formula, system, theory, remark, ΔE_diss(0 K) [eV]
the gas-phase dissociation MoO2H(iPr-amd)⁺ (rearranged) → MoO2H⁺ (rearranged) + iPr-amd, "iPr-amd: N,N'-diisopropylacetamidinato", ωB97M-V//ωB97X-D3(BJ), not checked against measurements, 6.22